Formula, Space group, Case, Method, Remark, Result
TaTiSi, "Cmcm, #63", -, HSEsol+SOC, -, N(E) within ~0.2 eV of EF 0.558 states/eV per atom
In4SSe3Te2, "R3m, #160", -, vdW-DF, -, N(E) within ~0.2 eV of EF 0.207 states/eV per atom
Pd3Si2, "R-3m, #166", +1.2% (0001) biaxial strain, DFT-HSE06, -, N(E) within ~0.2 eV of EF 0.311 states/eV per atom; average in-plane stress (tensile positive) 2.697 GPa
Sc2TeSe, "P-6m2, #187", "+4.5% [0001] uniaxial strain, lateral dimensions fixed", WC, -, N(E) within ~0.2 eV of EF 0.845 states/eV per atom; mean Fermi speed 2.681 10⁵ m/s
SrRh4P3, "P4/mmm, #123", -, r²SCAN+SOC, -, N(E) within ~0.2 eV of EF 0.324 states/eV per atom
BaCu2Sb2, "P4/nmm, #129", -, DFT-HSE06, -, N(E) within ~0.2 eV of EF 0.289 states/eV per atom
Au3In4, "R-3m, #166", -, DFT-r2SCAN, -, N(E) within ~0.2 eV of EF 0.346 states/eV per atom
NbW2S4Te2, "Cm, #8", under an applied pressure of 3 GPa, HSE06+D3(BJ), -, N(E) within ~0.2 eV of EF 0.330 states/eV per atom
Nb2Hf2GeSi, "P4mm, #99", in the Nb2Ti2GeSi lattice, r²SCAN+SOC, -, N(E) within ~0.2 eV of EF 0.540 states/eV per atom
Si5CGe4, "I-4m2, #119", shear strain of +1.2% between the [110] and [001] directions, DFT-r2SCAN, -, N(E) within ~0.2 eV of EF 0.028 states/eV per atom; strain-induced change in total energy 0.701 meV/atom; shearing stress 1.001 GPa
MgScIrPt, "F-43m, #216", -, DFT (LDA), doubtful, N(E) within ~0.2 eV of EF 0.316 states/eV per atom
tetragonal yttrium dicarbide, "I4/mmm, #139", +2% biaxial (001) strain at constant perpendicular cell length, WC+SOC, -, N(E) within ~0.2 eV of EF 0.267 states/eV per atom; mean Fermi speed 9.060 10⁵ m/s
MnFeZn2, "Fm-3m, #225", -, WC, -, N(E) within ~0.2 eV of EF 0.969 states/eV per atom; mean Fermi speed 2.715 10⁵ m/s; spin polarization near EF -39.50 %; maximum site-projected spin moment 3.046 Bohr magnetons
WC-type tantalum(IV) carbide, -, shear strain of +2.25% between the [11-20] and [1-100] directions, WC, -, N(E) within ~0.2 eV of EF 0.829 states/eV per atom; mean Fermi speed 3.671 10⁵ m/s
SrMgAg2In2, "P-3m1, #164", shear strain of +3% between the [1-100] and [0001] directions, DFT-HSE06, -, N(E) within ~0.2 eV of EF 0.372 states/eV per atom; strain-induced change in total energy 1.174 meV/atom; shearing stress 0.488 GPa
Cu2In, "Cmcm, #63", +1% (001) biaxial strain, PBEsol+D3(BJ), -, N(E) within ~0.2 eV of EF 0.273 states/eV per atom; strain-induced change in total energy 1.148 meV/atom; average in-plane stress (tensile positive) 1.300 GPa
Hf2TiTe6, "P-3m1, #164", +1% (0001) biaxial strain, HSE12s+SOC, -, N(E) within ~0.2 eV of EF 0.208 states/eV per atom
Pt3SeS3Te2, P3m1, "+2.4% biaxial strain in the (0001) plane, other dimensions held", r²SCAN+D3(BJ), -, N(E) within ~0.2 eV of EF 0.370 states/eV per atom; strain-induced change in total energy 17.20 meV/atom; average in-plane stress (tensile positive) 5.305 GPa
B19 VPt, "Pmma, #51", "ε_[001] = +1.5%, uniaxial", DFT-PBEsol, -, N(E) within ~0.2 eV of EF 0.982 states/eV per atom; mean Fermi speed 3.157 10⁵ m/s; strain-induced change in total energy 3.330 meV/atom; stress along the uniaxial loading direction (positive for tension) 5.149 GPa
VNbN2, Pmm2, -, WC, -, N(E) within ~0.2 eV of EF 0.138 states/eV per atom
MgTi2Pt2, "Immm, #71", -, WC, -, N(E) within ~0.2 eV of EF 0.910 states/eV per atom; spin polarization near EF 34.32 %; maximum site-projected spin moment 0.336 Bohr magnetons
TiZr2Mo, "Fm-3m, #225", -, LDA+SOC, -, N(E) within ~0.2 eV of EF 2.043 states/eV per atom
NbTiN, "P31m, #157", -, r²SCAN+rVV10, -, N(E) within ~0.2 eV of EF 0.398 states/eV per atom
Fe2CoMn2Ni, P4mm, -, MS1, -, N(E) within ~0.2 eV of EF 0.602 states/eV per atom; spin polarization near EF -43.09 %; maximum site-projected spin moment 3.590 Bohr magnetons